DFT results

| formula | system | functional | remark | log10 of the rate constant in s⁻¹ (once the molecule is beside the bond, 25 °C) | log10 of the rate per bond in s⁻¹ (in equilibrium with the gas at 1 bar, 25 °C) |
|---|---|---|---|---|---|
| amorphous SiO2 of ordinary density, built by bond switching | reaction Si-O + HBr → Si-Br + H-O of one molecule with one Si-O bond, at one 1.6 Å bond picked as typical, with the attacked Si bonded to 4 O, and the leaving O to 2 Si at an angle of 155° to the bond | transition-state theory on r2SCAN+rVV10 | not checked against measurements; the glass is a bond-switching model; may be several orders of magnitude too high; the attacked bond doesn't fully break; no tunnelling or back reaction | -13.0 | -28.7 |